The (001) surface of orthorhombic V2MoGe6 (C222) (thickness t = 19.7 Å) was studied in HSE06, where its net moment equals 0.41 μB per atom.
Within r²SCAN, the P(O) defect (next to 2 Cu) in orthorhombic Sr2CuO3 (Immm) (substitution level 1/15) is found to have a substitution energy of 5.72 eV.
Within AM05, a neutral Au vacancy in Sc4AuAg2In (R-3m) (32-atom cell) is found to have a density of states within about 0.4 eV of the Fermi level of 0.996 states/eV per atom.
The (0001) surface of alpha-quartz SiO2 (thickness t = 5.5 Å) was studied in HSE06@PBE, where its ionization potential equals 9.62 eV. Measurements on SiO2 (amorphous) find an ionisation energy of 9.4 eV.
Within PBEsol, the Al(Zn) defect (6-fold site) in hexagonal SrZn5 (P6/mmm) (substitution level 1/30) is found to have a substitution energy of 0.04 eV.
The (11-20) surface of CsO3Br (R3m) (16.1 Å film) was studied in LDA, where its electron affinity equals 2.28 eV.
Within HSE06, the neutral Al(V) defect in orthorhombic AlVO4 (Pnc2) (pure-element reservoirs, 24-atom supercell) is found to have a defect formation energy of 2.80 eV.
ScGa2Al3N6 (P3m1) was studied in HSE06, where its calculated widest gap near the Fermi level equals 3.959 eV and its calculated gap between filled and empty levels equals 3.959 eV.
tetragonal CsCo2Se2 (I4/mmm) was studied in PBEsol+SOC, where its density of states within about 0.4 eV of the Fermi level equals 0.966 states/eV per atom.
trigonal RbPbSbCl6 (P312) was studied in r²SCAN, where its calculated widest gap near the Fermi level equals 3.305 eV and its calculated gap between filled and empty levels equals 3.305 eV.
Within PBEsol, a slab cut parallel to the (111) plane of Pd6Zn2B (film thickness ~9 Å, plane indexed on the ordered lattice, Ni replacing the outermost Pd atoms) is found to have a calculated band gap of 0.00 eV.
Within PBEsol, the (101) surface of Hf2Ge (I4/mcm) (4.1 Å film) is found to have a surface energy of 2.13 J/m².
hexagonal Ti6CoSe2 (P-62m) was studied in r²SCAN, where its volume equals 15.4 Å³ per atom.
Within PET-OMat-S (machine-learned potential), the (001) surface of TiFeP (Pnma) (13.4 Å film) is found to have a surface energy of 2.43 J/m².
Within HSEsol, monoclinic La6NSe3S2 (C2/m) is found to have a density of states within about 0.4 eV of the Fermi level of 0.326 states/eV per atom.
Within mTASK, tetragonal PdAg4Zn5 (P4/mmm) is found to have a density of states within about 0.2 eV of the Fermi level of 0.263 states/eV per atom.
Au5Cu (P-62m) was studied in PBEsol, where its volume equals 16.2 Å³ per atom.
The neutral Ti(i) defect in rhombohedral Ti3Ag3S8 (R-3m) (pure-element reservoirs, 28-atom supercell) was studied in r²SCAN (remark: doubtful: the cells may differ in a second way, such as a distortion that only some of them made, so their differences needn't come from the stated change), where its defect formation energy equals -3.11 eV.
Within r²SCAN, a neutral H interstitial in InAlO3 (R3) (40-atom cell) is found to have a largest shift of a host atom of 0.501 Å.
Within HSE06, the (10-10) surface of hexagonal Cd2ZnS3 (P6_3mc) (thickness t = 3.5 Å) is found to have a surface energy of 0.26 J/m².
triclinic Sr2SbSnAs (P-1) was studied in r²SCAN, where its lattice constant a equals 4.518 Å, its lattice constant b equals 7.123 Å and its lattice constant c equals 11.28 Å.
Within TM, cubic Ba2UNiO6 (Fm-3m) is found to have a volume of 14.3 Å³ per atom.
Within r²SCAN, Nb2W2S5Te3 (P3m1) is found to have a density of states within about 0.4 eV of the Fermi level of 0.454 states/eV per atom.
Within r²SCAN, the neutral Al(Hf) defect in tetragonal HfNi4Al3 (P4/mmm) (32-atom host supercell) is found to have a mean outward shift of the defect site's first shell of neighbours of -0.060 Å and a largest shift of a host atom of 0.063 Å.
A neutral Ca vacancy (site 2 of 3) in Ca3Y (P4/nmm) (32-atom cell) was studied in r²SCAN, where its density of states within about 0.4 eV of the Fermi level equals 1.209 states/eV per atom.
The Hg(Zn) defect in triclinic CuZn2P2O8 (P-1) (substitution level 1/4) was studied in LDA+U, where its net spin moment of the cell equals 2 μB and its largest spin moment on one atom equals 0.677 μB.
The neutral Hg(i) defect in monoclinic Ag2HgSe2 (C2/m) (pure-element reservoirs, 35-atom supercell) was studied in LDA (remark: doubtful: it includes the strain energy of another functional's geometry), where its defect formation energy equals 0.19 eV.
Within LDA, the (0001) surface of rhombohedral Ir3Al4 (R-3m) (thickness t = 13.5 Å) (remark: doubtful: it includes the strain energy of another functional's geometry) is found to have a surface energy of 1.77 J/m².
monoclinic Cu3AgCd2Ge2Te8 (C2) was studied in TM (remark: doubtful: it includes the strain energy of another functional's geometry), where its energy of mixing from Cu2CdGeTe4 and Ag2CdGeTe4 in the I-42m structure equals 2.234 meV/atom.
Within r²SCAN, the Ni(Ag) defect in monoclinic Sr3Pd7Ag2 (C2/m) (substitution level 1/6) is found to have a density of states within about 0.4 eV of the Fermi level of 0.399 states/eV per atom, a spin polarisation near the Fermi level of -10.93 %, a net spin moment of the cell of 1.1 μB and a largest spin moment on one atom of 0.858 μB.
Within HSE06, the In(Pb) defect (next to 6 Se) in monoclinic ordered PbSe0.4Te0.6 (C2/m) (substitution level 1/15) is found to have a calculated widest gap near the Fermi level of 0.435 eV and a calculated gap between filled and empty levels of 0.000 eV.
Ga2SnI6 (R3) was studied in DD-PBE0, where its calculated widest gap near the Fermi level equals 3.090 eV and its calculated gap between filled and empty levels equals 3.090 eV.